LDA run on CdSn7O8 in Pmm2, sheet, 1 layer (remark: doubtful) finished: CBM depth below vacuum = 3.45 eV
HSE06 run on Sn2NiF6 in P-3, sheet, 1 layer finished: CBM depth below vacuum = 2.79 eV
HSE06 run on SnGe2 in Imma, (110)-oriented surface, hydrogen-terminated film, 4.0 Å thick finished: CBM depth below vacuum = 2.43 eV
PBEsol run on magnesium tin nitride in I-42d, (110)-oriented surface, 5.1 Å thick finished: CBM depth below vacuum = 4.41 eV